Simulation summary

We ran r2SCAN+rVV10 on a neutral C atom on Si's site in clean Si(001)-2×1, strained by +3.0% in its plane (2.51 nm² cell) (remark: a bare dimer is flat rather than buckled in some state; on this stretched face a flat dimer may be lower) and found that its mean length of the C atom's bonds to the host (in the sixth atomic layer) is 2.03 Å and its mean length of the C atom's bonds to the host (in the ninth atomic layer) is 2.04 Å.